Calculated properties

PBEsol + defect scattering theory predicts that the O_i-V_Zr associate in Al3Zr (zirconium trialuminide) [No. 221] (remark: not checked against measurements) has a residual resistivity in the dilute limit of 17.9 μΩ cm per at.%.